First-principles data

interstitial C near the interface of SiO2 on 4H-SiC(11-20), 0.7 Å into the amorphous SiO2 from interface 2, bonded to 1 C + 1 O at charge +2, bonded to 1 C + 1 O + 1 Si at charge -2 by r2SCAN (remark: one site in one model; shallow levels aren't counted) => trap charge state in equilibrium with E_F at E_v of 4H-SiC 2 e, q at E_F = E_CBM (4H-SiC) 0.00 e